We ran PET-OMat-S (machine-learned potential) on NbMoY₂Si₂ (P4̄m2, No. 115) and found that its heat of formation is -0.60 eV/atom.

We ran HSE06 on ordered Ga₀.₂In₀.₈As (Imm2, No. 44) and found that its heat of formation is -0.37 eV/atom.

We ran PBEsol on ordered Cd₀.₂₅Hg₀.₂₅Zn₀.₅Te (Cm, No. 8) and found that its heat of formation is -0.31 eV/atom.

When Sn₂CuAuPt₄ (Amm2, No. 38) is calculated with SOGGA, the heat of formation is -0.29 eV/atom.